{"compound": "Zr5Zn", "space_group": "P4/mmm", "system": "(110) surface, 4.5 Å film", "method": "HSE06", "DOS within ~0.2 eV of EF [states/eV per atom]": 0.952}
{"compound": "Sc2TiZn3", "space_group": "P4/mmm", "system": "(101) surface, 12.3 Å film", "method": "HSE06", "DOS within ~0.2 eV of EF [states/eV per atom]": 0.704}
{"compound": "V₂AuS₄", "space_group": "Imm2, No. 44", "system": "(110) face, thickness t = 12.3 Å", "method": "PBEsol", "DOS within ~0.2 eV of EF [states/eV per atom]": 0.319}
{"compound": "ScHfCu", "space_group": "P4/nmm, No. 129", "system": "(100) face, thickness t = 6.3 Å", "method": "PBEsol", "DOS within ~0.2 eV of EF [states/eV per atom]": 1.393}
{"compound": "RhPt3Sb8", "space_group": "R-3", "system": "(0001) surface, 7.4 Å film", "method": "r²SCAN", "DOS within ~0.2 eV of EF [states/eV per atom]": 0.508}
{"compound": "MnPtGe", "space_group": "P6̄m2, No. 187", "method": "HSE06", "DOS within ~0.2 eV of EF [states/eV per atom]": 0.259, "degree of spin polarisation around EF [%]": -19.98, "maximum site-projected spin moment [μB]": 4.247}
{"compound": "Zr2Sn", "space_group": "Pnma", "system": "(100) surface, 8.9 Å film", "method": "r²SCAN+SOC", "DOS within ~0.2 eV of EF [states/eV per atom]": 1.145}
{"compound": "Mo₂GaC", "system": "film with its surfaces parallel to the (101̄0) planes, t ≈ 8 Å, outermost Ga atoms replaced with Al", "method": "r²SCAN", "DOS within ~0.2 eV of EF [states/eV per atom]": 0.733}
{"compound": "SrPd₂Al", "space_group": "Pmmn, No. 59", "system": "(010) face, thickness t = 13.7 Å", "method": "PBEsol", "remark": "doubtful", "DOS within ~0.2 eV of EF [states/eV per atom]": 0.400}
{"compound": "SrCa₃Rh", "space_group": "P1̄, No. 2", "system": "(001) face, thickness t = 7.0 Å", "method": "HSE06", "DOS within ~0.2 eV of EF [states/eV per atom]": 0.550}
{"compound": "WMo", "system": "film with its surfaces parallel to the (111) planes, t ≈ 7 Å, outermost W atoms replaced with Ru", "method": "optB86b-vdW", "DOS within ~0.2 eV of EF [states/eV per atom]": 1.302}
{"compound": "SrAu₂Ga₂Sn", "space_group": "P3̄m1, No. 164", "method": "r²SCAN+SOC", "DOS within ~0.2 eV of EF [states/eV per atom]": 0.350}